Calculated properties

When a neutral missing oxygen atom (v_{O}) in ordered Ba0.5Sr0.5O (space group R-3m) (O-rich growth conditions) is calculated with r2SCAN, the formation energy is 6.3 eV.

We ran r²SCANh on Ca7Ag16ZnSe16 (space group C2) and found that its formation energy is -0.9 eV atom⁻¹.